DFT results

We ran HSE06 hybrid DFT on Hf_Mo–H_ad complex in free-standing monolayer 2H-MoS₂ (remark: the same atoms are lower as another defect; such sites, shapes and spins missed their lab check) and found that its distance from Hf to the nearest S atom, charge state q = +1 is 2.46 Å, its Bader (QTAIM) charge of the Hf atom, q = +1 is 1.99 e, its distance from H to the nearest S atom, charge state q = +1 is 1.35 Å, its vertical distance of H above the outermost atomic plane, charge +1 is 1.27 Å, its Bader (QTAIM) charge of the H atom, q = +1 is 0.10 e and its net spin magnetic moment (q = 0) is 1 μB.
When wurtzite-type AlN with boron substituted on 6.25% of the cation sites (fully relaxed, single Al₄₅B₃N₄₈ SQS, single domain) is calculated with DFT (PBEsol) (remark: the same calculation in r2SCAN+rVV10 missed its lab check), the d33 piezoelectric coefficient is 5.6 pm/V, the d31 piezoelectric coefficient is -2.3 pm/V, the d15 piezoelectric coefficient is -2.6 pm/V and the d33,f of a substrate-clamped film along the c axis is 4.17 pm/V.